crystal, symmetry, theory, principal component of the electric field gradient at the scandium site [×10²¹ V/m²], Sc-site field-gradient asymmetry parameter, magnitude of CQ(Sc) [MHz], highest ν_NQR(Sc) [MHz], principal component of the electric field gradient at the zinc site [×10²¹ V/m²], Zn-site field-gradient asymmetry parameter
trigonal Sc₂Ir₃Zn, "P-3m1, no. 164", r2SCAN, 0.71, 0.00, 3.77, 0.808, -0.92, 0.00